Calculated properties

MgZnO$_2$ (Pmc21) with 12.5% of the Mg sites occupied by Ge (2.6×10²¹ cm⁻³), ordered alloy, periodic array of neutral dopants, at the undoped r2SCAN lattice, no spin-orbit coupling by TASK on r2SCAN geometries (remark: not checked against measurements; the host is distorted throughout the cell) => zone-folding-corrected conduction-band group velocity relative to the undoped band's, at the Fermi level that one electron per dopant would give 0.78, unfolded conduction band (CB) weight at the Fermi level for an electron density equal to the dopant density 72 %, projection of the conduction band onto Ge atoms at the Fermi energy for one electron per dopant atom 8.3 %, host CB weight on the substitution site before doping (at E$_F$ for one electron per dopant) 0.8 %
amorphous In-Ga-Zn oxide (In:Ga:Zn = 5:1:3), O atom (bonded to 2 In and 2 Zn; 3.76 Å from the defect) at interstitial H (charge -1; as a hydroxyl; nearest metals Zn at 2.3 Å, Zn at 2.4 Å, In at 2.5 Å, Zn at 2.7 Å and Ga at 2.8 Å) by LAK on r2SCAN geometries (remark: such values missed their lab check; a learned potential made the glass; the structure isn't a minimum in HSE06; it may ionize in a larger cell; metals trap two of the electrons, and in HSE06 such forms are almost never as stable as charge +1; includes a lasting rearrangement of the glass; the sign means little, as η is near 1) => oxygen-17 quadrupolar coupling C_Q -1.48 MHz
one Cd atom on free-standing monolayer InSe with one Se vacancy in the upper face, where it lands from above by r2SCAN+rVV10 (remark: this method missed its lab check) => z (mid-plane of the sheet = 0) 4.76 Å
(Ca, Sn)-codoped w-GaN with Ca on 4.17% and Sn on 4.17% of cation sites, stress-free, one quasi-random Ga44Ca2Sn2N48 cell by r2SCAN+rVV10 (remark: not checked against measurements) => square of the thickness-mode electromechanical coupling factor k$_t$ 2.2 %
clean GaAs(111)B-2×2, reaction PH2C(CH3)3(g) → PHC(CH3)3* + H* (dissociative adsorption) at two atoms of one trimer (bare As and bare As), 1.66 nm² cell by r2SCAN+rVV10 => interatomic distance of the newly created P-As bond in the reaction product 2.32 Å, interatomic distance of the newly created H-As bond in the reaction product 1.53 Å
thermal-mode ALD Mo on Mo(111) (precursor: MoO$_2$I$_2$, co-reactant: H$_2$O), doses: 10 Pa for 2 s then 100 Pa for 10 s, with 5 s purges by a mean-field microkinetic model on r2SCAN+rVV10//rev-vdW-DF2 (worse than guessing on published processes) (remark: this model missed its lab check; a real surface may go on oxidising; saturation is unsure, as dense layers rebuild the surface; no growth of Mo, with solid MoO2 favoured; that may be false, as this functional puts deposition too far uphill) => net Mo growth per cycle at 100 °C 0.00 atoms/nm², net Mo growth per cycle at 200 °C 0.00 atoms/nm²
reaction SiH3CH3* → CH3* + SiH3* on Ni/Si-terminated NiSi(111) precovered with 1.9 (EtCp) per nm², 1.54 nm² cell by r2SCAN+rVV10//rev-vdW-DF2 (remark: not checked against measurements) => reaction energy with each species adsorbed separately -1.29 eV
Al(CH3)3 adsorbed on Al/Ir-terminated IrAl(110) precovered with 9.8 F per nm², 1.02 nm² cell by rev-vdW-DF2 (remark: the surface itself rearranges; the layer rearranges into a higher form than its reference, and a lower one may exist; an adsorbed state may be short-lived; it may split as it lands; the layer has a lower arrangement that the search missed; the search may have missed a lower arrangement of the layer; may include a further rebuilding of the surface) => net QTAIM charge on the adsorbate 1.15 e, work function change upon adsorption, ΔΦ -0.62 eV, highest harmonic vibrational frequency of the adsorbate 3013 1/cm
Ta5N6 (P63/mcm), Re migration by the interstitial mechanism by r2SCAN meta-GGA => rhenium Bader net charge in the minimum-energy state 1.14 e, m_Re, lowest-energy state 0 μ_B, relaxation volume Ω$_{rel}$ of the lowest-energy state 7.3 Å³, shortest Re-N distance in the lowest-energy state 2.10 Å, shortest Re-Ta distance in the lowest-energy state 2.67 Å
bare θ-TaN(0001), ending in Ta, O atom (in C5HF6O2; bonded to C, and to 3 Ta of the surface; one of 2 alike) of reacted hexafluoroacetylacetone (enol) (split into C5HF6O2 (on Ta) and H (on Ta)), coverage 1.12 per nm² by PBEsol ΔSCF on r2SCAN+rVV10 geometries (remark: its lab check passed, but had no case like this; the surface is metastable, as it has a lower form; other products may be lower) => E$_B$(O 1s) (E$_F$ = 0, calibrated to one experimental line) 532.78 eV
hydroxyl-terminated wurtzite ZnO(0001) with bridging OH at a surface density of 5.6 nm⁻², surface Zn atom (bonded to 3 O, and to F of the adsorbate; 1.4 Å below the adsorbate-free surface's top heavy atom) beside intact adsorbed MoF6, coverage 0.92 per nm² by r2SCAN ΔSCF on r2SCAN+rVV10 geometries (remark: its lab check passed, but had no case like this; the slab has an unscreened polarization field; partly dissociated, with a bond stretched by over 18%; a bond of the surface opens) => relaxation contribution to the Zn 2p3/2 chemical shift with respect to the substrate peak 0.35 eV
a (111) superlattice of perovskite BaTiO3 and BaSnO3, 1 and 1 cation planes in turn, stress-free, space group Fm-3m, pseudocubic axes a ≤ b ≤ c by r2SCAN+rVV10 (remark: not checked against measurements) => lattice parameter a 4.051 Å, unit cell parameter b 4.051 Å, c-axis lattice constant 4.051 Å, cell volume divided by the number of formula units 66.49 Å³, ⟨B–X–B⟩ angle (B = octahedral cation, X = bridging anion) 180.0 deg